First-principles data

Task: estimate the HSE result for the (100) surface of UCuAs2 (P4/nmm) (3.9 Å film).
Answer: total magnetic moment per atom 0.4 Bohr magnetons per atom

Task: estimate the HSE result for a neutral Ge vacancy (V_Ge) (site 6 of 7) in triclinic SnGe₇SeTe₇ (P1) (32-atom cell).
Answer: calculated largest spacing between adjacent energy levels near the Fermi level 0.256 eV and calculated occupied-unoccupied gap 0.000 eV

Q: What does HSE give for a neutral In vacancy (V_In) in monoclinic Sr₂LaInTe₄ (P2/m) (32-atom cell, from the pure elements) (remark: doubtful: it includes the strain energy of another functional's geometry)?
A: The energy of formation is 0.7 eV.

Task: estimate the r²SCAN result for the (100) facet of tetragonal IrPt (P4/nmm) (8.2 Å film).
Answer: average DOS within approximately ±0.2 eV of the Fermi level 1.446 states/eV per atom